Task: estimate the B3LYP-D4/C-PCM with no outer waters result for aqueous [Co(C4H5O6)(H2O)4]²⁺ (octahedral, singlet, ligand bound by 1 alcohol OH and 1 carboxyl O, protonated at alcohol O, carboxyl O and coordinated alcohol O; ligand, in any protonation state: L-tartrate).
Answer: bond length from Co to the ligand's carboxyl O 1.858 Å, bond length from Co to the ligand's alcohol OH 1.912 Å, shortest bond length from Co to water 1.912 Å and longest bond length from Co to water 1.945 Å